Simulation summary

With r²SCAN+rVV10, we obtain for HCl adsorbed on a β-Si3N4(0001) surface terminated with 6.0 NH2 nm⁻² and 6.0 NH nm⁻² (0.67 intact molecules per nm²) (remark: at best metastable, as a reacted form is lower in r2SCAN+rVV10) a shortest nonbonded Cl···H distance between adsorbate Cl and surface H of 2.83 Å and a largest Cl-H bond length change upon adsorption of 0.003 Å.